## 5-layer stack of BN in Ab Bc Ca Ab Ba stacking, site letters run upward through the stack, cations lowercase and anions uppercase
rev-vdW-DF2 with spin-orbit coupling results
remark: not checked against measurements
conduction band minimum relative to the vacuum above (at M): -1.752 eV
share of the conduction band minimum on layer 1 from the bottom: 1 %
share of the conduction band minimum on layer 2 from the bottom: 6 %
share of the conduction band minimum on layer 3 from the bottom: 22 %
share of the conduction band minimum on layer 4 from the bottom: 46 %
share of the conduction band minimum on layer 5 from the bottom: 26 %